DFT results

Mg₂ZnO₃ [I4/mmm, #139], +2.25% biaxial strain in the (001) plane / MS2 / hole effective mass mh* harmonically averaged over directions: 0.883 m0